Simulation summary

When TaRuO4(110) surface (I41md) (d_slab = 4.8 Å) is calculated with GGA-PBEsol, the work function φ is 6.0 eV. When AuGa(100) surface (Pnma) (d_slab = 9.1 Å) is calculated with r²SCAN, the work function φ is 4.4 eV. When a neutral O interstitial in Sc6Sb5Se (C2/m) (36-site supercell, all Δμ = 0 relative to the elemental phases) is calculated with HSE (remark: doubtful: it includes the strain energy of another functional's geometry), the formation enthalpy is -2.5 eV. We ran r²SCAN on the (100) surface of TiTaMo4 (Cmmm) (6.7 Å film) and found that its avg. NN distance r_NN is 2.674 Å, its film thickness t from the outermost nuclear positions is 4.456 Å and its minimum interatomic distance is 2.619 Å. We ran rMS-RPBEl on Ge2Si3C2 (Cm) and found that its average DOS within approximately ±0.4 eV of the Fermi level is 0.136 states/eV per atom. When Br incorporated on the O sublattice (site 3 of 8) in silica (P1) (1 in every 32 substituted) is calculated with HSE, the calculated electronic gap between occupied and empty levels is 3.075 eV, the net spin magnetization integrated over the cell is 1 Bohr magnetons and the highest spin moment of any atom is 0.145 Bohr magnetons. When Rb2SnBr2Cl4 (I4/mmm) is calculated with DFT-LDA, the hole effective mass (harmonic mean over directions) is 0.991 m_0. We ran HSE on Zr5ZnPb3 (P63/mcm) (remark: doubtful: it includes the strain energy of another functional's geometry) and found that its E_form is -0.4 eV atom⁻¹. We ran BEEF-vdW on PdAu3In2(100) surface (C2/m) (d_slab = 17.8 Å) and found that its average DOS within approximately ±0.2 eV of the Fermi level is 0.321 states/eV per atom. We ran r²SCAN on TiPdAu(110) surface (I4mm) (d_slab = 9.4 Å) and found that its specific surface energy is 1.6 J m⁻². When PdAu12In6 (R-3) is calculated with HSE, the average DOS within approximately ±0.4 eV of the Fermi level is 0.242 states/eV per atom. We ran HSE on Pd2InSb (P21/c) (remark: doubtful: it includes the strain energy of another functional's geometry) and found that its E_form is -0.7 eV atom⁻¹. We ran MACE-MPA-0 (machine-learned potential) on In2CrTeO8 (Cmmm) and found that its bulk modulus K is 151 GPa. We ran TASK on a 2D sheet of TaPdTe5 (Cmcm) (1L) and found that its work function φ is 4.7 eV. We ran GGA-PBEsol on ordered BaCaZn0.25Cd0.75 (Cm) and found that its E_form is -0.2 eV atom⁻¹. When O incorporated on the C sublattice (site 1 of 3) in Hf5TiC3N3 (P3m1) (1 in every 9 substituted) is calculated with GGA-PBEsol, the substitution energy is -3.8 eV. When CaAg2Se2(11-20) surface (P-3m1) (d_slab = 6.4 Å) is calculated with HSE, the calculated bandgap energy is 1.8 eV. We ran DFT-LDA on BeAg2SiTe2Se2 (C2) and found that its absorption edge at α = 10 μm⁻¹ is 1.912 eV, its optical reflectivity at a wavelength of 589 nm is 37.69 %, its refractive index at 589 nm is 3.903, its extinction coefficient k at 589 nm is 1.009, its refractive index at 193 nm is 1.685 and its extinction coefficient k at 193 nm is 2.079. When Sn substituting for Al (site 1 of 4) in NiCu5Al4 (P3m1) (8.33% Sn) is calculated with GGA-PBEsol (remark: doubtful), the net spin magnetization integrated over the cell is 0.568 Bohr magnetons. When CaYPt4In2 (P-6m2) is calculated with r²SCAN, the average DOS within approximately ±0.2 eV of the Fermi level is 0.401 states/eV per atom. When Ca2RhNiGe2 (P-4m2) is calculated with r²SCAN, the a is 4.177 Å and the c-axis lattice parameter is 6.773 Å. We ran r²SCAN on BaCu2In(11-20) surface (R-3m) (d_slab = 6.7 Å) and found that its avg. NN distance r_NN is 2.736 Å, its film thickness t from the outermost nuclear positions is 5.014 Å and its minimum interatomic distance is 2.537 Å. We ran HSE on Al incorporated on the Cd sublattice (site 1 of 2) in ordered Mg0.25Cd0.75Se0.5Te0.5 (Cmm2) (1 in every 12 substituted) and found that its calculated max. energy gap near E_F is 1.583 eV and its calculated electronic gap between occupied and empty levels is 0.000 eV. When Rh7Pt2 (P-31m) is calculated with PET-MAD-S 1.6 (machine-learned potential), the cell volume per atom is 14 Å^3/atom.